DFT results

PET-OMat-S (machine-learned potential) predicts that K3TeF (Pm-3m) (+2.4% biaxial strain in the (001) plane) has a volume per atom of 31.4 Å³/atom.

PET-OMat-S+D3(BJ) (machine-learned potential) predicts that Sc3Y2Al3N8 (Cm) (-1.6% biaxial strain in the (010) plane) has a volume per atom of 11.0 Å³/atom.

MACE-MPA-0 (machine-learned potential) gives orthorhombic NbW₂Si₆ (C222, #21) a volume per atom of 13.8 Å³/atom.

CHGNet 0.3.0 (machine-learned potential) gives orthorhombic ordered Si₀.₁₂₅Ge₀.₈₇₅ (Pmm2, #25) a volume per atom of 23.4 Å³/atom.